| Formula | Case | Theory | Remark | Initial-state O 1s binding-energy shift (relative to its element's mean in the defect-free film) [eV] | Initial-state O 1s binding-energy shift (relative to the same atom without the defect) [eV] |
|---|---|---|---|---|---|
| non-crystalline Ga-Zn oxide of metal composition Ga:Zn = 1:5 | O atom (bonded to 1 Ga and 3 Zn; 3.65 Å from the defect) at an O vacancy (charge 0; the missing O was bonded to 4 Zn; nearest metals Zn at 1.6 Å, Zn at 1.7 Å, Zn at 1.9 Å, Zn at 2.4 Å and Zn at 3.1 Å) | r²SCAN | not checked against measurements; a learned potential made the glass; with the core hole its sign may differ | -0.10 | -0.36 |